DFT results

La₂Pd₃RuGe₄ [P-4m2, no. 115], neutral La vacancy, 30-atom simulation cell
functional: DFT (PBEsol)
density of states within about 0.4 eV of the Fermi level: 0.487 states/eV per atom

FeCo₂Pt₅Ni₂ [P4/mmm, no. 123], Cu atom occupying a Co lattice site, 25% Cu-doped
functional: rev-vdW-DF2
density of states within about 0.4 eV of the Fermi level: 1.274 states/eV per atom
spin polarisation near the Fermi level: -43.16 %
net spin moment of the cell: 17.55 μB
largest spin moment on one atom: 2.893 μB

Mg₁₄YSc [P4/mmm, no. 123], In atom occupying a Mg lattice site (next to 8 Mg), 7.14% In-doped
functional: hybrid DFT (HSE06)
density of states within about 0.4 eV of the Fermi level: 0.420 states/eV per atom

Rh3S8 [R-3], P substituting for S (4-fold site), 1 in 24
functional: optB88-vdW
density of states within about 0.4 eV of the Fermi level: 0.310 states/eV per atom

ZrTiAg [Cm, no. 8]
functional: rMS-RPBEl
density of states within about 0.4 eV of the Fermi level: 0.782 states/eV per atom

CoCu2Al3 [P3m1], neutral C interstitial, 54-atom cell
functional: AM05
density of states within about 0.4 eV of the Fermi level: 0.489 states/eV per atom
spin polarisation near the Fermi level: -12.08 %
net spin moment of the cell: 3.837 μB
largest spin moment on one atom: 0.555 μB

NbW3Se8 [Pmm2], I substituting for Se (site 2 of 4), 1 in 16
functional: r2SCAN+D3(BJ)
density of states within about 0.4 eV of the Fermi level: 0.259 states/eV per atom

Ti₄In₂C [I4₁/amd, no. 141]
functional: HSEsol
density of states within about 0.4 eV of the Fermi level: 0.560 states/eV per atom

RuCo5Al6 [Cmmm], Ni substituting for Co (site 3 of 3), 10% Ni
functional: hybrid DFT (HSE06)
density of states within about 0.4 eV of the Fermi level: 0.154 states/eV per atom

Sc₅Fe₂Cu [Fmmm, no. 69], Au atom occupying a Cu lattice site, site fraction 1/4
functional: hybrid DFT (HSE06)
density of states within about 0.4 eV of the Fermi level: 0.624 states/eV per atom

211 MAX phase Nb₂AlC, Pd atom occupying a Nb lattice site, site fraction 1/16
functional: HSE12+SOC
density of states within about 0.4 eV of the Fermi level: 0.284 states/eV per atom

Sc3Ir6Al2Ga19 [C2], close pair
functional: hybrid DFT (HSE06)
density of states within about 0.4 eV of the Fermi level: 0.353 states/eV per atom

KBaTa₂O₆ [I4/mmm, no. 139]
functional: hybrid DFT (HSE06)
density of states within about 0.4 eV of the Fermi level: 0.154 states/eV per atom

Mg2Pd4AuBi [R-3m], neutral Au vacancy, 32-atom cell
functional: DFT (PBEsol)
density of states within about 0.4 eV of the Fermi level: 0.415 states/eV per atom

CaRh₆As₄ [P-6m2, no. 187], neutral As vacancy (6-fold site), 33-atom simulation cell
functional: r2SCAN+D3(BJ)-ATM
density of states within about 0.4 eV of the Fermi level: 0.452 states/eV per atom

BaRh₂Zn₂ [I4/mmm, no. 139], Cs atom occupying a Ba lattice site, site fraction 1/5
functional: BEEF-vdW
density of states within about 0.4 eV of the Fermi level: 0.569 states/eV per atom